With HSE06, we obtain for triclinic LiCr4Tc(CO)20(C2HNF2)3(CN)F2 (space group P1) a theoretical least direct gap of 3.54 eV.

Calculations on the orthorhombic Li2Cu8Mg2As4S13(101) surface (space group I222) with r2SCAN (remark: may be polar) yield a surface energy of 0.5 J/m2.

Calculations on triclinic Fe2NiRhAs8 (space group P-1) with r2SCAN yield a density of 7.50 g/cm³, an energy above competing phases of 15 meV/atom, a cohesive energy of 3.81 eV/atom and a states at Fermi level of 0.14 per eV per atom.

With r2SCAN, we obtain for hexagonal Ti3W10C13 (space group P63/mmc) a volume of 10 Å³/atom.

With r2SCAN, we obtain for Ti3SnC2 MAX phase (space group P63/mmc) a volume of 13 Å³/atom.

Calculations on alpha-copper indium diselenide with r²SCAN+rVV10 yield a bulk modulus of 65 GPa. Measurements on CuInSe2 (I-42d) find a bulk modulus of 48 GPa (chalcopyrite).

Calculations on orthorhombic Sr10Ce2Cu3O6N6 (space group Immm) with r2SCAN (remark: the magnetic order is undecided) yield a largest atomic moment of 0.30 μB, a magnetisation of 0.02 T, a size of the spin polarisation at Fermi level of 72 % and a lead of parallel spins over the best other order of 0.0 meV per magnetic atom.

Calculations on CsHg2AuSi2Te6 (space group P-1) with r²SCAN+rVV10 yield a volume of 35 Å³/atom.

With r2SCAN, we obtain for the (010) surface of BeGaB3O7 (space group P21/m) an ionization energy of 7.7 eV.

Calculations on the (010) surface of wolframite-type ScTaO4 (space group P2/c) (against: SiC) with band alignment (HSE06, as a correction to r²SCAN) yield a barrier for electrons from cubic SiC by HSE06 of 2.06 eV, a barrier for holes from cubic SiC by HSE06 of 1.55 eV and a limiting barrier from cubic SiC by HSE06 of 1.55 eV.

Calculations on hexagonal W5Re2C7 (space group P-6m2) with r2SCAN yield a shear modulus of 315 GPa and a Young's modulus of 753 GPa.

With r²SCAN+rVV10, we obtain for orthorhombic Li3W2N5 (space group Cmc21) a theoretical band gap of 2.2 eV.

With HSE06, we obtain for cubic La5Nd3O12 (space group I213) (remark: 4f levels left out) a theoretical band gap of 5.1 eV.

With r2SCAN, we obtain for Pu4MnFe3Si4 (space group P-42m) a volume of 18 Å³/atom.

Calculations on rhombohedral Ge2P2S6 (space group R-3) with r²SCAN+rVV10 yield a barrier to sliding of 1.58 meV/Å² and a barrier to sliding, at the harder gap if there are two of 1.58 meV/Å².

With a search for hops corrected in HSE06 (with a learned potential, which alone relaxed some or all structures), we obtain for Ca3V2H4Si2O8 (space group I41/acd) (ion: Cu, by: interstitial, directions: 1) a migration barrier for interstitial Cu along the easiest path, by HSE06 of 3.88 eV.

With r2SCAN, we obtain for tetragonal SiSe2 (silicon diselenide) (space group I-42d) (anion: Se) an energy of hydrolysis to H2Se of -1.18 eV per H₂O.

Calculations on tetragonal Rb3Nb8O12 (space group P4mm) with r2SCAN yield a volume of 15 Å³/atom.

With r2SCAN, we obtain for orthorhombic MgRuSi (space group Fdd2) a volume of 14 Å³/atom.

Calculations on orthorhombic YNi4Ge (space group Cccm) with r2SCAN yield a density of 7.99 g/cm³, an energy above competing phases of 20 meV/atom, a cohesive energy of 4.90 eV/atom and a states at Fermi level of 0.73 per eV per atom.

With r2SCAN, we obtain for tetragonal Ta2NbC3 (space group I4/mmm) a bulk modulus of 330 GPa.

With r2SCAN, we obtain for monoclinic Zn14InGa3O20 (space group P2/m) a theoretical band gap of 1.4 eV.

With r2SCAN, we obtain for Ba2PdGe3 (space group P6/mmm) a bulk modulus of 54 GPa.

With r2SCAN, we obtain for monoclinic Rb2Hf5TaN9 (space group Cm) a shear modulus of 61 GPa and a Young's modulus of 155 GPa.